compound; symmetry; case; theory; remark; result
ReNiSn; No. 215; -; PBEsol+DMFT; -; "largest paramagnetic-state d-shell local moment at long times 0.062 μB; largest instantaneous d-shell magnetic moment 1.029 μB; mass enhancement factor 1.082"
Mn3Sn; Pm-3n; -; PBEsol+DMFT; not the ground state; "largest paramagnetic-state d-shell local moment at long times 3.506 μB; largest instantaneous d-shell magnetic moment 3.655 μB"
Mn₄C; No. 221; -; PBEsol+DMFT; -; "largest paramagnetic-state d-shell local moment at long times 3.826 μB; largest instantaneous d-shell magnetic moment 3.934 μB"
AgCu2S2O10; C2/m; -; PBEsol+DMFT; -; "largest paramagnetic-state d-shell local moment at long times 0.929 μB; largest instantaneous d-shell magnetic moment 1.009 μB"
LaNi₂AsN; No. 63; -; PBEsol+DMFT; -; "largest paramagnetic-state d-shell local moment at long times 0.113 μB; largest instantaneous d-shell magnetic moment 1.057 μB; mass enhancement factor 1.422"
Rh₄AuMg₃; No. 65; -; PBEsol+DMFT; -; "largest paramagnetic-state d-shell local moment at long times 0.140 μB; largest instantaneous d-shell magnetic moment 1.078 μB; mass enhancement factor 1.255"
L21 MnCo₂Sn; -; +1% uniaxial strain along [110]; PBEsol+DMFT; -; "largest paramagnetic-state d-shell local moment at long times 3.511 μB; largest instantaneous d-shell magnetic moment 3.668 μB"
FePd₃Ni₂; No. 65; -; PBEsol+DMFT; -; "largest paramagnetic-state d-shell local moment at long times 2.926 μB; largest instantaneous d-shell magnetic moment 3.045 μB"
TaIrCo₄; No. 216; +1.5% biaxial strain in the (001) plane, other dimensions held; PBEsol+DMFT; -; "largest paramagnetic-state d-shell local moment at long times 0.580 μB; largest instantaneous d-shell magnetic moment 1.540 μB; mass enhancement factor 1.780"
TiCo₂As₂; No. 164; +1% uniaxial strain along [1-100]; PBEsol+DMFT; -; "largest paramagnetic-state d-shell local moment at long times 0.185 μB; largest instantaneous d-shell magnetic moment 1.619 μB; mass enhancement factor 1.346"
RuAl₂B₂; No. 127; -; PBEsol+DMFT; -; "largest paramagnetic-state d-shell local moment at long times 0.035 μB; largest instantaneous d-shell magnetic moment 1.407 μB; mass enhancement factor 1.049"
MoNi₉As₂; No. 123; -; PBEsol+DMFT; -; "largest paramagnetic-state d-shell local moment at long times 0.310 μB; largest instantaneous d-shell magnetic moment 1.801 μB; mass enhancement factor 1.472"
Mn₃Al; No. 194; on the lattice of Mn3Ga; PBEsol+DMFT; -; "largest paramagnetic-state d-shell local moment at long times 1.349 μB; largest instantaneous d-shell magnetic moment 2.355 μB; mass enhancement factor 3.045"
LaCoSn₆; No. 123; at 1.5 GPa; PBEsol+DMFT; -; "largest paramagnetic-state d-shell local moment at long times 0.283 μB; largest instantaneous d-shell magnetic moment 1.362 μB; mass enhancement factor 1.153"
PtPd3Ni4; I4/mmm; -1.5% biaxial strain in the (001) plane; PBEsol+DMFT; -; "largest paramagnetic-state d-shell local moment at long times 0.468 μB; largest instantaneous d-shell magnetic moment 1.054 μB; mass enhancement factor 2.125"
Y₂TiPd₆; No. 191; on the lattice of Y2TiCu6; PBEsol+DMFT; -; "largest paramagnetic-state d-shell local moment at long times 0.541 μB; largest instantaneous d-shell magnetic moment 1.713 μB; mass enhancement factor 1.270"
La₂Mn₂O₅; No. 55; +1.5% shear strain between [001] and [010]; PBEsol+DMFT; -; "largest paramagnetic-state d-shell local moment at long times 4.611 μB; largest instantaneous d-shell magnetic moment 4.655 μB"
V₄CoSe₈; No. 12; -; PBEsol+DMFT; -; "largest paramagnetic-state d-shell local moment at long times 1.294 μB; largest instantaneous d-shell magnetic moment 2.165 μB; mass enhancement factor 2.561"
Cr4Cu2CN; Pmm2; +1.5% uniaxial strain along [001]; PBEsol+DMFT; -; "largest paramagnetic-state d-shell local moment at long times 1.049 μB; largest instantaneous d-shell magnetic moment 2.331 μB; mass enhancement factor 1.684"
MoCr₄Mg; No. 216; -; PBEsol+DMFT; -; "largest paramagnetic-state d-shell local moment at long times 0.141 μB; largest instantaneous d-shell magnetic moment 1.988 μB; mass enhancement factor 1.257"
Hf₄Mo; No. 166; -; PBEsol+DMFT; -; "largest paramagnetic-state d-shell local moment at long times 0.087 μB; largest instantaneous d-shell magnetic moment 1.703 μB; mass enhancement factor 1.024"
Fe3RhPt2; P3m1; -; PBEsol+DMFT; -; "largest paramagnetic-state d-shell local moment at long times 2.443 μB; largest instantaneous d-shell magnetic moment 2.745 μB"
BiCrCl₆; No. 5; -; PBEsol+DMFT; -; "largest paramagnetic-state d-shell local moment at long times 3.037 μB; largest instantaneous d-shell magnetic moment 3.192 μB"
AgCo₄; No. 87; -; PBEsol+DMFT; -; "largest paramagnetic-state d-shell local moment at long times 1.003 μB; largest instantaneous d-shell magnetic moment 1.667 μB; mass enhancement factor 2.820"